Computed values

| Formula | Space group | Functional | Heat of formation [eV/atom] |
|---|---|---|---|
| C5 Hf2 Nb4 Ti1 | P-1 | r2SCAN meta-GGA | -0.77 |